Calculated properties

the gas-phase dissociative ionization e⁻ + Ta(NMe2)4 → Ta(NMe2)3 + NMe2⁺ + 2 e⁻ by B2GP-PLYP-D3(BJ)//ωB97X-D3(BJ) (remark: not checked against measurements; a ground state's spin is unsure; the ion is taken intact, though it has a lower isomer) => thermodynamic threshold energy at 0 K 12.43 eV